Within DFT (PBEsol), RbGaIn2Cl6 (R3) is found to have a formation energy per atom of -1.16 eV per atom.
Within HSE06 hybrid DFT, tetragonal AgAuCdSiS₄ (I4̄) is found to have a formation energy per atom of -0.47 eV per atom.
cubic V-Ni compound VNi₅ (F4̄3m) was studied in SevenNet-0 (machine-learned potential), where its formation energy per atom equals 0.01 eV per atom.
monoclinic Li₂LaBiSe₄ (lithium lanthanum bismuth selenide) (P2/m) was studied in DFT (PBEsol), where its formation energy per atom equals -1.21 eV per atom.
Within DFT (PBEsol), tetragonal Fe-Co-Ni compound FeCoNi₂ (P4/mmm) is found to have a formation energy per atom of -0.06 eV per atom.
Within r2SCAN meta-GGA, Cs3KI4 (Cmmm) is found to have a formation energy per atom of -1.87 eV per atom.
monoclinic Mg₆TeS₅ (Cm) was studied in DFT (PBEsol), where its formation energy per atom equals -1.30 eV per atom.
orthorhombic Ti₂ZrMoC₄ (titanium zirconium molybdenum carbide) (Pmmm) was studied in r2SCAN meta-GGA, where its formation energy per atom equals -0.77 eV per atom.
Within optB88-vdW, monoclinic ordered In₂Se₁.₅S₁.₅ (Cm) (remark: doubtful: it includes the strain energy of another functional's geometry) is found to have a formation energy per atom of -0.61 eV per atom.
Within SCAN+rVV10, orthorhombic Mo₄C₃ (molybdenum carbide) (Cmmm) is found to have a formation energy per atom of -0.01 eV per atom.
Within r2SCAN+rVV10, orthorhombic LuAt₃ (Cmcm) (remark: doubtful: it includes the strain energy of another functional's geometry) is found to have a formation energy per atom of -1.47 eV per atom.
PtZnSi4N4 (P42/mcm) was studied in r2SCAN meta-GGA, where its formation energy per atom equals 0.66 eV per atom.
Within HSE06 hybrid DFT, tetragonal Zr-Au-Zn compound Zr₂AuZn (I4/mmm) is found to have a formation energy per atom of -0.34 eV per atom.
Si2N2O (Cc) was studied in r2SCAN+D3(BJ)-ATM, where its formation energy per atom equals -1.79 eV per atom. When Si2N2O (sinoite, Cmc21) is measured, the formation enthalpy is -887.5 kJ/mol (298.15 K).
Within AM05, monoclinic ordered Ge₁.₅Sn₁.₅C (Cm) (remark: doubtful: it includes the strain energy of another functional's geometry) is found to have a formation energy per atom of 0.59 eV per atom.
Within r2SCAN+rVV10, orthorhombic VP (vanadium monophosphide) (Cmcm) is found to have a formation energy per atom of -0.70 eV per atom. In experiments on VP (P63/mmc), the formation enthalpy is -255.2 kJ/mol, or -1.322 eV/atom (298 K, relative to red phosphorus).
tetragonal Ti-Ir compound Ti₅Ir (P4/mmm) was studied in r2SCAN meta-GGA, where its formation energy per atom equals -0.34 eV per atom.
Within r2SCAN+D3(BJ), orthorhombic Na₃AgO₂ (sodium silver oxide) (Ibam) (remark: doubtful: it includes the strain energy of another functional's geometry) is found to have a formation energy per atom of -1.20 eV per atom.
Within DFT-LDA, trigonal GeSi₅C₆ (P31m) (remark: doubtful: it includes the strain energy of another functional's geometry) is found to have a formation energy per atom of -0.14 eV per atom.
Within optB88-vdW, rhombohedral Ni₃SeO₅ (R3) (remark: doubtful: it includes the strain energy of another functional's geometry) is found to have a formation energy per atom of -0.73 eV per atom.
Within r2SCAN meta-GGA, CsH2N (P1) is found to have a formation energy per atom of -0.40 eV per atom. Measurements on CsH2N (P4/nmm) find a formation enthalpy of -118.4 kJ/mol (single crystal, 298 K).
Within HSE06 hybrid DFT, rhombohedral ordered Cd₀.₂₅Zn₀.₇₅S₀.₅Se₀.₅ (R3m) is found to have a formation energy per atom of -0.85 eV per atom.
rhombohedral Sc₄In₃N₇ (scandium indium nitride) (R3m) was studied in DFT-LDA (remark: doubtful: it includes the strain energy of another functional's geometry), where its formation energy per atom equals -1.30 eV per atom.
Within LAK, rhombohedral LiGeAs (R3̄m) (remark: doubtful: it includes the strain energy of another functional's geometry) is found to have a formation energy per atom of -0.19 eV per atom.
hexagonal YC₈ (yttrium carbide) (P6/mmm) was studied in vdW-DF3-opt2, where its formation energy per atom equals -0.04 eV per atom.
cubic LiTaF₆ (lithium hexafluorotantalate) (Fm3̄m) was studied in vdW-DF3-opt1, where its formation energy per atom equals -3.41 eV per atom.
tetragonal CaCuSi₃ (calcium copper silicide) (I4mm) was studied in r2SCAN+SOC, where its formation energy per atom equals -0.27 eV per atom.
Within r2SCAN meta-GGA, tetragonal K₂NaInF₆ (potassium sodium indium fluoride) (I4/m) is found to have a formation energy per atom of -3.00 eV per atom.
trigonal Y₂S₃ (diyttrium trisulfide) (P3̄m1) was studied in SevenNet-0 (machine-learned potential), where its formation energy per atom equals -2.00 eV per atom. Experiment gives Y2S3 (P21/m) a formation enthalpy of -1180 kJ/mol, or -2.446 eV/atom (298 K).
Within r2SCAN+D3(BJ)-ATM, Mg2CdZnO4 (P-42m) is found to have a formation energy per atom of -2.12 eV per atom.
Mg3Al2O6 (R3m) was studied in MACE-MPA-0+D3(BJ) (machine-learned potential), where its formation energy per atom equals -2.93 eV per atom.
YHf2Al6 (P6/mmm) was studied in r2SCAN+SOC, where its formation energy per atom equals -0.42 eV per atom.